Compound	Space group	Theory	Volume [Å³ per atom]
CaCdZn	Ima2	PET-OMAD-S (machine-learned potential)	22.7